Simulation summary

## monoclinic RbAuSe2O8 (C2/m)
r2SCAN results
formation energy: -0.79 eV per atom

## orthorhombic NiP (nickel monophosphide) (Pbca)
r2SCAN results
formation energy: -0.47 eV per atom

## monoclinic CdAg2SiSe2S2 (C2)
r2SCAN results
formation energy: -0.50 eV per atom

## orthorhombic PuLiCsSe3 (Cmcm)
r²SCAN+rVV10 results
formation energy: -1.61 eV per atom

## monoclinic MoTa2SeS5 (Cm)
r²SCAN+rVV10 results
formation energy: -1.08 eV per atom

## CaZrO3 (R3c)
r2SCAN results
formation energy: -3.58 eV per atom
lab value: CaZrO3 (perovskite, Pnma): formation enthalpy -1766.9 kJ/mol (298.15 K)

## orthorhombic ZnTbRbTe3 (Cmcm)
r²SCAN+rVV10 results
formation energy: -1.28 eV per atom

## triclinic Ca2BaSi3O9 (P-1)
r2SCAN results
formation energy: -3.27 eV per atom

## Zn2MoO4(SeO3) (P21)
r2SCAN results
formation energy: -1.62 eV per atom

## Ba3(PSe4)(PO4) (P-1)
r2SCAN results
formation energy: -2.23 eV per atom

## tetragonal WZn2MgN4 (I-42m)
r2SCAN results
formation energy: -0.63 eV per atom

## trigonal CrHoTeO6 (P-31c)
r²SCAN+U results
formation energy: -2.42 eV per atom